| compound | symmetry | theory | remark | result |
|---|---|---|---|---|
| La3CoSn3 | C2/m | r2SCAN meta-GGA | - | resistivity times mean free path along worst axis 122 ×10⁻¹⁶ Ω m² |
| CoAmO3 | C2/m | r²SCAN+U | One compound that might be among its lowest competing phases, Co3Am4O10 (structure by analogy, space group P2_1/c, with 68 atoms in its primitive cell), went uncalculated, so the energy above the hull may be too low | energy above hull 252 meV/atom |